Computed values

amorphous InGaZnO4 (cooled at 3 K/ps), O atom (bonded to 1 In, 2 Ga and 1 Zn; 2.74 Å from the defect) at interstitial H (charge +1; as a hydroxyl; nearest metals Ga at 2.5 Å, Ga at 2.5 Å, In at 2.7 Å, In at 2.7 Å and In at 3.0 Å); r²SCAN (remark: such values missed their lab check; a learned potential made the glass); oxygen-17 quadrupolar coupling C_Q 1.55 MHz; asymmetry parameter η of the electric field gradient tensor 0.73